We ran r²SCAN on substitutional F at the O site in amorphous InGaZnO4 quenched at 3 K/ps (replacing O that had bonds to Ga (1.88 Å), Zn (2.02 and 2.10 Å) and In (2.29 Å), n-type limit (EF at CBM), ½F2 and ½O2 reservoirs) (remark: a learned potential made the glass; not checked against measurements; one site in one model; in a larger cell the conduction band may take its electrons; the ion has left its site, so it's more like an interstitial near a neutral vacancy) and found that its formation energy in charge state -1 is 0.78 eV.